Calculated properties

| Crystal | Space group | Method | Mean interband ε2 from 800 to 2500 nm |
|---|---|---|---|
| MgAu4Zn2In | R-3m | DFT-r2SCAN | 35 |
| orthorhombic Ni₂CrSi₃ | Pmc2₁, No. 26 | DFT-r2SCAN | 16 |
| orthorhombic Mo₂NbGe₆ | C222, No. 21 | DFT-r2SCAN | 24 |
| rhombohedral ZrCaAs₂ | R-3m, No. 166 | DFT-r2SCAN | 12 |
| rhombohedral AuRh₃La₂ | R-3m, No. 166 | DFT-r2SCAN | 41 |
| rhombohedral PaHTeBr | R3m, No. 160 | r2SCAN+rVV10 | 1.9 |
| hexagonal InZr₂N | P6₃/mmc, No. 194 | DFT-r2SCAN | 27 |
| La10Ga5Br4 | I4/mcm | r2SCAN+rVV10 | 27 |
| monoclinic ZnAuAg | Cm, No. 8 | DFT-r2SCAN | 22 |
| orthorhombic InIrGe | Pnma, No. 62 | DFT-r2SCAN | 37 |
| orthorhombic SnRu₂P | Pmmn, No. 59 | DFT-r2SCAN | 30 |
| Dy2Ti3Si4 | P41212 | DFT-r2SCAN | 31 |